Formula; Symmetry; System; Method; Remark; Result; expt.
SrIrZn2; P6_3/mmc; lithium incorporated on the zinc sublattice, 1 in 16; HSE06; doubtful: this method may have relaxed the cell to another structure than the given one; density of states N(E) averaged over approximately E_F ± 0.4 eV 0.412 states/eV per atom; -
Ta3TiC4; R-3m; -; HISS; -; density of states N(E) averaged over approximately E_F ± 0.2 eV 0.234 states/eV per atom; -
Mo2Ni; I4/mcm; (101) surface plane, 9.2 Å film; MACE-MPA-0 (machine-learned potential); -; surface formation energy 2.5 J/m^2; -
MgScPt4Si2; Amm2; neutral Sc-on-Pt antisite (site 1 of 2), 24-atom cell; HSE06; -; density of states N(E) averaged over approximately E_F ± 0.4 eV 0.294 states/eV per atom; -
ZrPt2S2Se4; Cm; -; HSE06+D3(BJ); -; "computed width of the largest electronic gap close to E_F 0.847 eV; computed energy gap between occupied and unoccupied states 0.847 eV"; -
NbMo3S4Se4; P-6m2; neutral sulfur antisite on the selenium site (next to 3 Mo), 36-atom cell, from the pure elements; MS-PBEl; doubtful: it includes the strain energy of another functional's geometry; formation enthalpy -0.3 eV; -
BeZnTe2; Cm; -; PBEsol; -; cell volume per atom 25 A^3/atom; -
Ta3Mo2Fe; P4/mmm; -; EAM (force field); without LO-TO splitting; highest optical phonon frequency at Γ 215 cm⁻¹; -
GaB4AsP3Sb; P1; -; r²SCAN; doubtful; electron effective mass m* 0.31 m_0; -
InAl5As6; C2; neutral As interstitial, 48-atom cell; r²SCAN; -; "total magnetization of the cell 1 μ_B; largest local spin magnetic moment μ_spin 0.186 μ_B"; -
LaNiSb; P6_3/mmc; (11-20) surface plane, 8.7 Å film; r²SCAN; -; conduction band minimum below the vacuum level 3.6 eV; -
Ni3Al2AgCu9; Cm; -; LDA; -; density of states N(E) averaged over approximately E_F ± 0.4 eV 0.490 states/eV per atom; -
Be3Nb; R-3m; neutral beryllium-site vacancy (site 3 of 3), 48-atom cell, Nb-rich; LDA; doubtful: it includes the strain energy of another functional's geometry; formation enthalpy 2.5 eV; -
CuAlGe; F-43m; (110) surface plane, 8.1 Å film; PBEsol; -; E_vac − E_F 4.5 eV; -
alpha-PbO2-type germanium(IV) oxide; -; -; HSE06; -; "computed width of the largest electronic gap close to E_F 3.989 eV; computed energy gap between occupied and unoccupied states 3.989 eV"; GeO2 (rutile, P42/mnm): optical gap 5.35 eV (direct-allowed transition)
InGa5P2As4; Cm; neutral Ga-on-As antisite (site 2 of 4), 36-atom cell; TPSSh; -; largest local spin magnetic moment μ_spin 0.000 μ_B; -